- Al4Pd3Ag3La2 (space group #38), -2.4% biaxial strain in the (100) plane: GGA-PBE N(E) within ~0.4 eV of E_F 0.503 states/eV per atom, E_strain 11.20 meV/atom, average in-plane stress (tensile positive) -4.021 GPa
- ordered Ba0.5Sr0.5RuO3 (space group #44): GGA-PBEsol N(E) within ~0.4 eV of E_F 0.559 states/eV per atom, spin polarisation near the Fermi level -10.34 %, largest local spin magnetic moment μ_spin 0.870 μ_B
- In4AuNi7 (space group #10), +4.5% shear strain between [100] and [010]: r2SCAN+rVV10 N(E) within ~0.4 eV of E_F 0.665 states/eV per atom
- IrCoV2Si8 (space group #160): GGA-PBEsol N(E) within ~0.4 eV of E_F 0.475 states/eV per atom